DFT results

Crystal  Space group  System  Method  Percentage ratio of third-order to harmonic forces under classical thermal sampling  Γ_4ph as a percentage of Γ_total for heat-carrying phonons  Wave-like tunneling share of κL in percent
Hf₂N₂S  P-3m1, trigonal  at 300 K  r²SCAN  13  5  1
orthorhombic germanium(II) selenide  -  at 600 K  r²SCAN+rVV10  26  20  6
ZnAs  P-1  at 300 K  r²SCAN  22  23  2
Ba₃Mo₂O₉  R-3c, rhombohedral  at 300 K  r²SCAN  16  24  38
Li4TaNb3O12  R3  at 300 K  r²SCAN  16  6  17
Ca₃MnN₃  Cmcm, orthorhombic  at 300 K  r²SCAN  16  8  4
MnPdAsO6  C2/c  at 300 K  r²SCAN+U  12  2  3
Ce₂N₂Se  P-3m1, trigonal  at 600 K  r²SCAN  17  10  3
IrSF  R3m  at 600 K  r²SCAN+rVV10  20  12  1
rhombohedral dichromium trisulfide  R-3, rhombohedral  at 600 K  r²SCAN  23  7  3
A-type dysprosium(III) oxide  -  at 600 K  r²SCAN  21  22  15
MnGeSe3  P21/m  at 300 K  r²SCAN+rVV10  22  10  6
LaZrO2N  Pnma  at 600 K  r²SCAN  19  18  36
TaVO₄  I4₁md, tetragonal  at 300 K  r²SCAN+U  15  6  5
MgHgSi₂As₄  I-4, tetragonal  at 300 K  r²SCAN  18  23  3
Mn₃Cr₃O₈  C2/m, monoclinic  at 300 K  r²SCAN+U  16  4  1